Calculated properties

Compound  Symmetry  Theory  Remark  DOS near EF (about ±0.4 eV) [states/eV per atom]
HfGe2NbO8  Pmm2  r2SCAN+rVV10  doubtful  0.202